Computed values

| Formula | Case | Theory | Remark | Result |
|---|---|---|---|---|
| atomic H adsorbed on Ru(10-15) precovered with 0.6 cymene per nm² | 1.69 nm² cell, cymene: p-cymene | optB88-vdW//rev-vdW-DF2 | the same calculation in rev-vdW-DF2 missed its lab check on clean surfaces; the search may have missed a lower arrangement of the layer | formation energy (against H2(g)) -0.68 eV |
| V_Si near the interface of HfO2/SiO2 on Si(110) | upper Si(110)/SiO2 interface 1, 2.8 Å into the Si, site with 4 Si bonding partners, E_F at the VBM of Si, against Si | HISS | one site in one model; not checked against measurements | formation energy (charge 0) 2.73 eV; formation energy (charge -1) 4.47 eV; formation energy (charge -2) 6.05 eV |
| interstitial O atom close to the interface between SiO2 and 4H-SiC(11-20) | on the amorphous SiO2 side of interface 1 at 0.8 Å, 2 Si neighbours in the +1 state and 2 Si in the -2 state, Fermi level at the valence-band maximum of 4H-SiC, isolated O2 molecules as reservoir | HSE06 | one site in one model; its rebonding leaves an atom further out short of a bond; the defect moves or rebonds away from this site; not converged with the cell's size; its depth differs with its charge; not checked against measurements | formation energy (charge -2) 2.99 eV |
| Cu(cyclo[CH2CH2CHCHCH2CHCHCH])(hfac) adsorbed on Al/Cu-terminated η2-CuAl(001) (axes b < c < a) | hfac: hexafluoroacetylacetonate | r2SCAN+rVV10//rev-vdW-DF2 | the same calculation in rev-vdW-DF2 missed its lab check; close to its periodic image, so may depend on the cell's size | formation energy (against Cu(s), CH4(g), H2O(g), HF(g) and H2(g)) 16.16 eV |
| near-interfacial aluminum vacancy in the Al2O3/Al0.25Ga0.75N(0001) system | 0.8 Å into the Al0.25Ga0.75N from interface 1, the Ga face, (0001), of Al0.25Ga0.75N against Al2O3, at a site bonded to 3 N + 1 O, Fermi level at the VBM of Al0.25Ga0.75N, against fcc Al | HSE06 | one site in one model; includes a wider rearrangement of the stack; not converged with the cell's size; a hybrid's energy for a metal is a doubtful reference; not checked against measurements | formation energy (charge +2) 5.27 eV; formation energy (charge +1) 6.98 eV |
| interstitial H near the interface of orthorhombic HfO2(100) on amorphous SiO2 | 6.4 Å into the amorphous SiO2 from interface 1, bonded to 1 O at charge +1, bonded to 1 Si at charge -1, Fermi level at the VBM of orthorhombic HfO2, against H2 molecules | HISS | one site in one model; the H stays a proton, with its electrons on the stack's own atoms; not checked against measurements | formation energy (charge 0) 2.38 eV |
| H* on I-precovered, Ni/Si-terminated NiSi(111) (6.0 I/nm²) | cell cross-section 1.16 nm^2 | optB88-vdW//rev-vdW-DF2 | the same calculation in rev-vdW-DF2 missed its lab check on clean surfaces | formation energy (against H2(g)) -0.25 eV; change in adsorption energy from the clean surface (positive if weaker) 0.36 eV |
| an O vacancy in amorphous In-Ta oxide (In:Ta = 5:1) | mean over sites, Fermi level at the conduction band minimum, against ½O2 | HSE06 | a learned potential made the glass; not checked against measurements; single trapped electrons weren't searched, and may be lower in hybrids; some of its traps are shallow in r2SCAN, and may ionise in a larger cell; at some sites another trap is over 1 eV lower | formation energy (charge 0) 3.36 eV |
| single H atom adsorbed on Mo(321) with 1.2 preadsorbed C6H5CH2CH3 per nm² | 1.67 nm² cell, PhEt: ethylbenzene | RPBE//rev-vdW-DF2 | the same calculation in rev-vdW-DF2 missed its lab check on clean surfaces | formation energy (against H2(g)) -0.62 eV |
| an O vacancy near the interface of amorphous Al2O3 on β-Ga2O3(-201) | 6.0 Å into the β-Ga2O3 from interface 1, at a site bonded to 4 Ga, Fermi level at the VBM of β-Ga2O3, against O2 molecules | r²SCAN | one site in one model; not checked against measurements | formation energy (charge +2) 0.61 eV; formation energy (charge +1) 3.19 eV; formation energy (charge 0) 5.17 eV |
| CH3CHC on Ir(100) | - | rev-vdW-DF2 | this method missed its lab check | formation energy (against CH4(g) and H2(g)) 1.74 eV |
| N2 interstitial in amorphous In-Ga oxide with a cation ratio of In:Ga = 1:5 | next to a void, where at charge 0 it settles as molecular N2, both N atoms lacking metal bonds, Fermi level at the bottom of the conduction band, N2 gas as the reference state | r²SCAN | a learned potential made the glass; not checked against measurements; without dispersion; one site in one model; includes a lasting rearrangement of the glass | formation energy (charge 0) 0.48 eV |
| SiH2CH3 adsorbed on Si-terminated C54-TiSi2(111) precovered with 17.6 Ti per nm² | 1.36 nm² cell | RPBE//rev-vdW-DF2 | the same calculation in rev-vdW-DF2 missed its lab check on clean surfaces; the program warned about an electronic state; an adsorbed state may be short-lived | formation energy (against CH4(g), SiH4(g) and H2(g)) -1.05 eV; change in adsorption energy from the clean surface (positive if weaker) -1.39 eV |
| RuCl(CO)2 adsorbed on Al/Ru-terminated RuAl(110) | - | rev-vdW-DF2 | this method missed its lab check | formation energy (against Ru(s), CH4(g), H2O(g), HCl(g) and H2(g)) 1.23 eV |
| CHNCH adsorbed on Pt(111) | - | rev-vdW-DF2 | this method missed its lab check | formation energy (against CH4(g), NH3(g) and H2(g)) 2.95 eV |
| Mo(CO) adsorbed on tetragonal MoSi2(110) with mixed Mo/Si termination | - | optB88-vdW//rev-vdW-DF2 | the same calculation in rev-vdW-DF2 missed its lab check; some starts fell apart, so it may be short-lived | formation energy (against Mo(s), CH4(g), H2O(g) and H2(g)) 2.49 eV |
| one F atom replacing one O atom in amorphous In-Ga-Zn oxide (In:Ga:Zn atomic ratio 1:1:2) | substituting an O whose pristine bonds were In 2.04 Å, Zn 2.07 Å, Zn 2.10 Å, In 2.17 Å, E_F = E_CBM, chemical potentials from ½F2 and ½O2 | r²SCAN | a learned potential made the glass; not checked against measurements; one site in one model | formation energy (charge +1) -1.39 eV |
| In substituting for P near the pseudomorphic In0.5Ga0.5As/InP(001) interface | 8.1 Å into the InP from interface 1, at a site bonded to 4 In, Fermi level at the VBM of In0.5Ga0.5As, against tetragonal In and black P | HISS | one site in one model; a hybrid's energy for a metal is a doubtful reference; not checked against measurements | formation energy (charge +1) 2.81 eV; formation energy (charge 0) 3.06 eV; formation energy (charge -1) 3.66 eV; formation energy (charge -2) 4.69 eV |
| SiBr adsorbate on Mo5Si3(110), Si-terminated | - | optB88-vdW//rev-vdW-DF2 | the same calculation in rev-vdW-DF2 missed its lab check | formation energy (against SiH4(g), HBr(g) and H2(g)) -1.50 eV |
| N on O's site near the interface of amorphous HfO2 on amorphous In3GaZn2O8 | 0.5 Å into the amorphous HfO2 from interface 1, at a site bonded to 2 Hf + 1 In + 1 Zn, Fermi level at the VBM of amorphous In3GaZn2O8, against N2 molecules and O2 molecules | HSE06 | one site in one model; not checked against measurements | formation energy (charge 0) 5.22 eV; formation energy (charge -1) 6.05 eV |
| In_i near the a-Al2O3/a-InGaZn4O7 interface | 0.7 Å into the amorphous InGaZn4O7 from interface 2, bonded to 5 O at charge +3, bonded to 5 O at charge +1, Fermi level at the VBM of amorphous InGaZn4O7, against tetragonal In | r²SCAN | one site in one model; includes a wider rearrangement of the stack; the defect moves or rebonds away from this site; not checked against measurements | formation energy (charge +2) -0.45 eV; formation energy (charge +1) -0.86 eV |
| O vacancy near the interface of an amorphous HfO2 layer on a MoS2 monolayer | in a-HfO2, 6.1 Å from interface 2, site bonded to 3 Hf, E_F at the monolayer MoS2 VBM, referenced to molecular O2 | HISS | one site in one model; not checked against measurements | formation energy (charge +1) 3.26 eV; formation energy (charge 0) 6.58 eV |
| P on Si's site near the interface of SiO2 on Si(001) (model 3) | 1.5 Å into the amorphous SiO2 from interface 2, at a site bonded to 4 O, Fermi level at the VBM of Si, against black P and Si | HISS | one site in one model; includes a wider rearrangement of the stack; not checked against measurements | formation energy (charge 0) 4.57 eV |
| V_O in amorphous In-Ga-Mg-O (In:Ga:Mg = 1:1:1 at. ratio) | mean over 4 sites with 1 In + 2 Ga + 1 Mg around the O site, Fermi level at the conduction band minimum, against ½O2 | HSE06 | a learned potential made the glass; not checked against measurements; at some sites another trap is over 1 eV lower | formation energy (charge 0) 3.92 eV |
| interstitial H near the Ge(001)/Al2O3 interface | 0.7 Å into the amorphous Al2O3 from interface 1, the upper (001) face of Ge against Al2O3, bonded to 1 O at charge +1, bonded to 1 O at charge -1, Fermi level at the VBM of Ge, against H2 molecules | HSE06 | one site in one model; its depth differs with its charge; not checked against measurements | formation energy (charge +1) -1.72 eV |
| an O vacancy in amorphous Sn-Zn oxide (Sn:Zn = 1:2) | mean over sites, Fermi level at the conduction band minimum, against ½O2 | HSE06 (relaxed in HSE06) | a learned potential made the glass; not checked against measurements | formation energy (charge +2) 3.28 eV |
| SiH2Cl adsorbed on Si-terminated tetragonal WSi2(112) precovered with 12.9 O per nm² | 1.24 nm² cell | optB88-vdW//rev-vdW-DF2 | the same calculation in rev-vdW-DF2 missed its lab check on clean surfaces; the surface itself rearranges; may include a further rebuilding of the surface | formation energy (against SiH4(g), HCl(g) and H2(g)) -1.16 eV; change in adsorption energy from the clean surface (positive if weaker) 0.60 eV |
| interstitial H near the Si(001)/Si3N4 interface | d = 1.5 Å from interface 2 into the a-Si3N4, q = +1: bonded to 1 N, q = -1: bonded to 1 Si, Fermi level at the valence-band maximum of Si, relative to H2 molecules | HISS | one site in one model; the H stays a proton, with its electrons on the stack's own atoms; not checked against measurements | formation energy (charge 0) 0.81 eV |
| SiH3SiHSiH3 on Si-terminated HfSi(210) (b < c < a setting) | - | r2SCAN+rVV10//rev-vdW-DF2 | the same calculation in rev-vdW-DF2 missed its lab check | formation energy (against SiH4(g) and H2(g)) -2.25 eV |
| substitutional N on an O site near the amorphous Al2O3/amorphous InGa3Zn2O8 interface | 1.1 Å into the amorphous InGa3Zn2O8 from interface 1, at a site bonded to 2 Ga + 1 In, Fermi level at the VBM of amorphous InGa3Zn2O8, against N2 molecules and O2 molecules | r²SCAN | one site in one model; includes a wider rearrangement of the stack; not converged with the cell's size; not checked against measurements | formation energy (charge +3) 0.60 eV; formation energy (charge +2) 1.69 eV; formation energy (charge +1) 3.18 eV |
| CHC on Al/Cu-terminated θ-CuAl2(101) | - | RPBE//rev-vdW-DF2 | the same calculation in rev-vdW-DF2 missed its lab check | formation energy (against CH4(g) and H2(g)) 4.15 eV |
| interface-adjacent O interstitial in the SiO2/GaN(1-100) heterostructure | 0.5 Å into the amorphous SiO2 from interface 1, bonded to 2 Si at charge 0, Fermi level at the VBM of GaN, against O2 molecules | r²SCAN | one site in one model; the defect moves or rebonds away from this site; not checked against measurements | formation energy (charge 0) -1.42 eV |